Simulation summary

| Formula | Symmetry | Case | Theory | Remark | Result |
|---|---|---|---|---|---|
| dimagnesium germanide (Mg2Ge) | No. 129 | Pb substitutional on Mg (12-fold site), sublattice concentration 1/16 | r²SCAN+SOC | - | ΔE_sub 1.45 eV |
| platinum copper antimonide (Pt6Cu5Sb) | - | thin (001)-oriented layer, thickness ≈ 12 Å, indices referred to the ordered cell, Au substituted for the outermost Cu | HSE06 | - | calculated bandgap 0.00 eV |
| LaY5Bi6 intermetallic | No. 12 | - | HSE06 | - | calculated bandgap 0.00 eV |
| Nb2W intermetallic | No. 139 | (001) surface plane, 19.4 Å thick | SG4 | - | work function φ 3.80 eV |
| HfZrSe2Te2 | No. 156 | In substitutional on Zr (site 1 of 2), sublattice concentration 1/6 | optB88-vdW | doubtful: it includes the strain energy of another functional's geometry | ΔE_sub 3.04 eV |
| barium molybdenum telluride (BaMo6Te6) | No. 174 | In substitutional on Mo (site 1 of 2), sublattice concentration 1/12 | HSE06 | - | calculated largest energy gap near the Fermi level 0.592 eV |
| In6GaAs5Sb2 | No. 8 | - | r²SCAN0 | - | calculated largest energy gap near the Fermi level 0.401 eV; calculated HOMO-LUMO gap 0.401 eV |
| VSnS2Se2 | No. 8 | N substitutional on Se (next to 1 Sn and 2 V), sublattice concentration 1/12 | rVV10 | - | electronic DOS in a window of about ±0.4 eV centered on the Fermi energy 0.437 states/eV per atom; spin polarization near the Fermi level 26.17 %; total magnetic moment per cell 2.82 μ_B; highest spin moment of any atom 0.958 μ_B |
| Ag2Zn2TeO6 | C2/m | - | EV93 | - | direction-averaged hole mass mh (harmonic mean) 1.695 m_e; median optical transition energy 7.541 eV |
| Ti4C2O | No. 12 | (001) surface plane, 13.9 Å thick | PBEsol | - | E_surf 2.40 J m⁻² |
| strontium gold germanide (Sr4Au5Ge3) | No. 8 | neutral He interstitial, simulation box of 36 atoms | BEEF-vdW | - | electronic DOS in a window of about ±0.4 eV centered on the Fermi energy 0.335 states/eV per atom |
| potassium platinum hydride (K3PtH5) | No. 127 | Au substitutional on Pt, sublattice concentration 1/4 | AM05 | - | total magnetic moment per cell 1 μ_B; highest spin moment of any atom 0.167 μ_B |
| In5GaPSb5 | No. 8 | Cd substitutional on In (site 1 of 5), sublattice concentration 1/15 | PBEsol | - | ΔE_sub 0.40 eV |
| Rb2CuAuCl2Br4 | No. 139 | (100) surface plane, 3.7 Å thick | r2SCAN | - | ionization energy 5.28 eV |
| Fe2PdMn6 intermetallic | No. 12 | - | r2SCAN | not the ground state; doubtful | formation energy per atom 0.04 eV/atom |
| RuCo6Zn intermetallic | No. 123 | - | PBEsol | doubtful | magnetic moment 0.76 μ_B/atom |